Computed values

Within revPBE0, Sn_Si× (next to 2 Ge and 2 Si) in Si₂GeSn (I2₁2₁2₁) (32-atom cell) is found to have a calculated largest spacing between adjacent energy levels near the Fermi level of 1.469 eV and a calculated occupied-unoccupied gap of 1.469 eV.

PtSi2 (Pnnm) was studied in r2SCAN, where its V/N equals 16.0 Å^3/atom.

Within r2SCAN, IrGeSe (P2₁) (remark: doubtful) is found to have a harmonic mean of the directional hole effective masses of 0.600 m_e.

The (010) surface of La3Pd2Au3 (Cmcm) (10.5 Å film) was studied in HSE06, where its work function φ equals 2.79 eV.

Within AM05, CuAg₃Zn₂Si₂S₈ (C2) is found to have a calculated band gap E_g of 1.74 eV.

6R-tantalum diselenide was studied in r2SCAN+SOC, where its density of states within about 0.4 eV of the Fermi energy equals 0.522 states/eV per atom.

The (100) surface of Ca2Sc2Sb2P (I4/mmm) (9.7 Å film) was studied in r2SCAN, where its mean nearest-neighbour (NN) spacing equals 2.724 Å, its vertical distance between the film's topmost and bottommost nuclei equals 8.205 Å and its separation of the closest pair of atoms equals 2.434 Å.

Cs₃Bi₃S₃Te₂Se (Cm) was studied in PBEsol, where its polycrystalline shear modulus in the Voigt-Reuss-Hill approximation equals 17.83 GPa, its Young's modulus (Voigt–Reuss–Hill average) equals 45.45 GPa, its ω_max(Γ) of the simulation cell equals 209.2 1/cm, its formation energy referenced to the R3m phases of CsBiSTe and CsBiSSe equals 6.327 meV atom⁻¹, its ν_VRH equals 0.274 and its v_L (polycrystal) equals 3.081 km/s.

Within PBEsol, Ge_Ag× in Y₂AgGe₂ (P4/mbm) (30-atom cell) is found to have a density of states within about 0.4 eV of the Fermi energy of 0.408 states/eV per atom.

dicopper trioxide (010) (Fdd2) (5.9 Å film) was studied in HSE06, where its surface energy σ equals 1.26 J m⁻².

Within HSE06, manganese aluminum (101) (P4/mmm) (6.4 Å film) is found to have a magnetic moment per atom of 1.84 μB per atom.

Within HSE06, Si_In (site 2 of 2) in In₂Ga₄BP₇ (Cm) (1 in 4) is found to have a calculated largest spacing between adjacent energy levels near the Fermi level of 1.403 eV and a calculated occupied-unoccupied gap of 0.000 eV.

Within BEEF-vdW, HfScZr₆Sb₄P₄ (Cm) (remark: doubtful: it includes the strain energy of another functional's geometry) is found to have a formation energy referenced to the P3m1 phases of HfZr₃Sb₂P₂ and ScZr₃Sb₂P₂ of -2.513 meV atom⁻¹.

Al_Sn in SnGe₆ (P1̄) (1 in 4) was studied in r2SCAN (remark: doubtful: it includes the strain energy of another functional's geometry), where its ΔE_sub equals -0.02 eV.

The (110) surface of LaZnAl (C2/m) (3.9 Å film) was studied in BLYP, where its density of states within about 0.2 eV of the Fermi energy equals 1.317 states/eV per atom.

V_I× in Mg₂VI₆ (P3̄1m) (27-atom cell, from the pure elements) was studied in HSE06+D3(BJ) (remark: doubtful: it includes the strain energy of another functional's geometry), where its formation energy equals 4.20 eV.

Ga₂S₅ (I4/m) was studied in HSE06, where its V/N equals 21.4 Å^3/atom.

A (100) film of Ca₄GeS₅ (about 9 Å thick (on the ordered crystal's own axes), with Pb for the outermost Ca) was studied in HSE06, where its electron affinity χ equals 2.33 eV.

Within LDA, Ge_Al in aluminium fluoride (Pm3̄m) (1 in 16) (remark: doubtful: it includes the strain energy of another functional's geometry) is found to have a ΔE_sub of 7.53 eV.

Within rev-vdW-DF2, the (110) surface of Cs2RbGaF6 (Fm-3m) (12.9 Å film) is found to have an ionization potential (IP) of 6.95 eV.

AgCuBiO₄ (Imma) was studied in r2SCAN, where its density of states within about 0.4 eV of the Fermi energy equals 0.331 states/eV per atom, its degree of spin polarisation around E_F equals 25.53 % and its maximum atom-resolved spin moment equals 0.629 Bohr magnetons.

V_P× (site 2 of 4) in InGa₆P₄As₃ (Cm) (42-atom cell, from the pure elements) was studied in N12 (remark: doubtful: it includes the strain energy of another functional's geometry), where its formation energy equals 3.57 eV.

Cu_Zn in Sc₂ZnAl₃ (P6₃/mmc) (1 in 6) was studied in HSE06, where its density of states within about 0.4 eV of the Fermi energy equals 0.554 states/eV per atom.

Pd_Cu (site 2 of 3) in Co₂NiCu₃Al₆ (Cm) (1 in 9) was studied in PBEsol (remark: doubtful), where its net spin magnetization integrated over the cell equals 1.094 Bohr magnetons and its maximum atom-resolved spin moment equals 0.233 Bohr magnetons.

Al_Ge in Cu₂FeGeSe₄ (Fmm2) (1 in 4) was studied in r2SCAN, where its density of states within about 0.4 eV of the Fermi energy equals 0.409 states/eV per atom, its net spin magnetization integrated over the cell equals 0.071 Bohr magnetons and its maximum atom-resolved spin moment equals 3.432 Bohr magnetons.

Within r2SCAN, PtAg₂ (P2/m) is found to have a unit-cell parameter a of 7.022 Å, a b of 2.825 Å, a c lattice constant of 9.965 Å, a density of 13.81 g cm⁻³, a mean nearest-neighbour (NN) spacing of 2.800 Å and an interaxial angle β in the conventional cell of 91.01 deg.

cryolite-type sodium hexafluoroscandate (001) (12.2 Å film) was studied in r2SCAN+D3(BJ), where its ionization potential (IP) equals 7.91 eV.

SrPd₂Al (100) (Pmmn) (8.6 Å film) was studied in v2-sregTM, where its calculated band gap E_g equals 0.00 eV.

Within PBEsol, Th₂NAsO (P2/m) is found to have a unit-cell parameter a of 6.950 Å, a b of 4.011 Å, a c lattice constant of 6.951 Å, a density of 9.754 g cm⁻³, a mean nearest-neighbour (NN) spacing of 2.500 Å and an interaxial angle β in the conventional cell of 90.06 deg.

Within PBEsol, a (010) film of copper indium sulfide (about 8 Å thick (on the ordered crystal's own axes)) is found to have an electron affinity χ of 4.43 eV.

Within r2SCAN, Hf8Zr2C7N (Cc) (far pair) is found to have a density of states within about 0.4 eV of the Fermi energy of 0.287 states/eV per atom.

Within PBEsol, a (010) film of Ba₂PtAuAl₄ (about 8 Å thick (on the ordered crystal's own axes), with Ga for the outermost Al) is found to have a mean nearest-neighbour (NN) spacing of 2.701 Å, a geometric thickness (center to center of the outermost atoms) of 6.577 Å and a minimum distance d_min from a substitution site to any atom in the rest of the slab of 2.526 Å.